[r2SCAN+SOC] hexagonal SnGa5Sr3Ba2 in P-6m2, #187, indium dopant on a tin site (In_Sn), sublattice concentration 1/4 (remark: doubtful): density of states within about 0.4 eV of the Fermi energy = 0.353 states/eV per atom